First-principles data

compound & symmetry & case & measured & functional & remark & result \\
\hline
Ag1 Cd1 Hf2 & No. 99 & neutral point defect Cd$_{i}$, (001) biaxial strain ε = -1.5%, 32-atom cell, relative to the pure elements & - & MACE-MPA-0 (machine-learned potential) & - & ΔE$_f$ 2.89 eV \\
In1 N5 Sc4 & No. 87 & - & - & AM05 & doubtful: it includes the strain energy of another functional's geometry & ΔH$_f$ -1.49 eV per atom \\
CoFe & - & (010) film, about 12 Å thick ({110} on the underlying cubic axes) & - & WC & - & vacuum work function 5.03 eV \\
C2 Si1 Ta1 & No. 186 & neutral point defect V$_{Si}$, 32-atom simulation cell & - & DFT-PBEsol & - & electronic DOS in a window of about ±0.4 eV centered on the Fermi energy 0.349 states/eV per atom \\
Sc2 Te3 & No. 166 & - & - & DFT (LDA) & doubtful: the gap is so narrow that the bands may be crossed or inverted & computed electronic band gap 0.11 eV \\
Cd1 Zn5 & No. 187 & neutral point defect V$_{Zn}$ (site 3 of 3), Cd-rich limit, 24-atom supercell & - & DFT (LDA) & doubtful: it includes the strain energy of another functional's geometry & ΔE$_f$ 1.03 eV \\
In2Ga2PAs3 & Cm & - & - & PET-MAD-S 1.6 (machine-learned potential) & - & volume per atom 25.0 Å^3/atom \\
B4 Re1 Ru1 & No. 187 & neutral point defect C$_{i}$, 24-atom simulation cell & - & DFT (LDA) & - & electronic DOS in a window of about ±0.4 eV centered on the Fermi energy 0.238 states/eV per atom \\
Ge1 Pt1 Ti1 & No. 119 & neutral point defect V$_{Ge}$, (001) biaxial strain ε = +0.8% (indexed on the ordered crystal's axes), 24 atoms per cell, elemental reference states & - & SevenNet-l3i5+D3(BJ) (machine-learned potential) & - & ΔE$_f$ 2.77 eV \\
γ-GaSe & R3m & sheet, 3 layers & GaSe (phase not stated): ionisation energy 5.4 eV & PBE+D3(BJ) & - & ionisation energy 5.32 eV \\
C1 Mo1 N1 Ti3 & No. 44 & (010) facet, film 8.4 angstroms in thickness & - & DFT-PBEsol & - & electronic DOS in a window of about ±0.2 eV centered on the Fermi energy 0.840 states/eV per atom \\
cubic diamond (C) & - & point defect N$_{C}$, sublattice concentration 1/54 & - & DFT-PBE & - & substitution energy 4.40 eV \\